Computed values

When Sc₂SeSF₂ (P4mm) (1 + 1 superlattice) is calculated with PBEsol, the enthalpy of formation is -2.7 eV/atom.

When Ru₂Ge (Pnma) is calculated with PBEsol, the enthalpy of formation is -0.1 eV/atom.

We ran PBEsol on MoRh₂Ga (I4/mmm) and found that its enthalpy of formation is -0.3 eV/atom.

When Ta₆FeRu (Amm2) (1 + 1 superlattice) is calculated with PET-OMat-S (machine-learned potential), the enthalpy of formation is -0.1 eV/atom.

When Fe3Pd2Pt2Ni (I4mm) (1 + 1 superlattice) is calculated with mBEEF (remark: doubtful: it includes the strain energy of another functional's geometry), the enthalpy of formation is -0.3 eV/atom.

When V₂CGe (P6₃/mmc) is calculated with RPA@r2SCAN, the enthalpy of formation is -0.5 eV/atom.

When LaCuHg₂ (Cmcm) is calculated with r2SCAN+SOC (remark: doubtful: it includes the strain energy of another functional's geometry), the enthalpy of formation is -0.4 eV/atom.

We ran PBEsol on LuSe2 (P4/nmm) and found that its enthalpy of formation is -1.5 eV/atom.

We ran rev-vdW-DF2 on Ag₃Al (Pmmn) (remark: doubtful: it includes the strain energy of another functional's geometry) and found that its enthalpy of formation is -0.1 eV/atom.

We ran PET-OMAD-S+D3(BJ) (machine-learned potential) on CaMgPb₂P₄ (I4̄) (1 + 1 superlattice) and found that its enthalpy of formation is 0.0 eV/atom.

We ran RPA@r2SCAN on ScNbN₂ (R3m) and found that its enthalpy of formation is -1.7 eV/atom.

We ran PET-MAD-S 1.6 (machine-learned potential) on Ti₃Pt (Pm3̄m) and found that its enthalpy of formation is -0.5 eV/atom.